Computed values

We ran PBE0-D3(BJ) on r²SCAN+rVV10 geometries on the reaction Si-O + HBr → Si-Br + H-O of one molecule with one Si-O bond in organosilicate glass (SiCOH) with 25% of its bridges as Si-CH₂-Si (Si₃₂C₁₆O₄₈H₃₂ model) (at one 1.63 Å bond picked for a low transition state, with the attacked Si bonded to 3 O and 1 C, and the leaving O to 2 Si at an angle of 130° to the bond) (remark: not checked against measurements; the glass is a bond-switching model) and found that its energy of the unreacted molecule adjacent to the bond vs. the isolated molecule and guest-free glass is -0.29 eV.

We ran r²SCAN+rVV10 on the reaction Si-N + H2 → Si-H + H-N of one molecule with one Si-N bond in amorphous SiBCN with 8% H (modelled as Si28B24N54C8H10) (at one 1.9 Å bond picked for a low product, with the attacked Si bonded to 3 N and 1 C, and the leaving N to 1 B and 2 Si at angles of 103° and 154° to the bond) (remark: not checked against measurements; the glass is a bond-switching model; other bonds change too; this glass's gap and easiest reactions may be those of defects) and found that its energy of the unreacted molecule adjacent to the bond vs. the isolated molecule and guest-free glass is 1.55 eV.